First-principles data

Q: What does DFT-r2SCAN give for molybdenum impurity at the CSL Σ5 (310)[001] symmetric tilt boundary in fcc iridium (one Ir atom replaced by solute per 0.94 nm² of GB, 2.9 Å from the boundary plane) (remark: this method missed its lab check)?
A: The ΔE$_{seg}$ (bulk Ir substitutional reference, negative = exothermic segregation) is 0.09 eV.